bare Ru(0001) versus AlN(0001), with NH2 on three in four of the top Al atoms and NH3 on the rest, initial uptake of RuO4 with no inhibitor, precursor at 10 Pa by transition-state theory on r2SCAN+rVV10 (no better than guessing on published processes) (remark: this method missed its lab check on sticking probabilities; first steps on ideal surfaces, not a film's selectivity; the limits are for a further step that takes 1 s or no time; this approach missed its lab check on selectivity; uptake on Ru(0001) may be too high) => log10 uptake-rate ratio, Ru(0001) over AlN, at 150 °C (lower bound) 22.4, log10 uptake-rate ratio, Ru(0001) over AlN, at 250 °C (lower bound) 18.8, log10 uptake-rate ratio, Ru(0001) over AlN, at 350 °C (lower bound) 16.3, upper limit of log10 of the uptake rate on Ru(0001) over that on AlN at 150 °C 28.8, upper limit of log10 of the uptake rate on Ru(0001) over that on AlN at 250 °C 26.6, upper limit of log10 of the uptake rate on Ru(0001) over that on AlN at 350 °C 25.1